- amorphous Si$_{0.59}$Ba$_{0.2}$Al$_{0.13}$Zr$_{0.08}$O$_{1.73}$: r2SCAN+rVV10 (remark: a learned potential made the glass) ρ 3.360 g/cm^3, Young's modulus 69.8 GPa, average cation coordination 4.88, average bond distance 2.074 angstrom, formation energy E$_f$ -3.16 eV/atom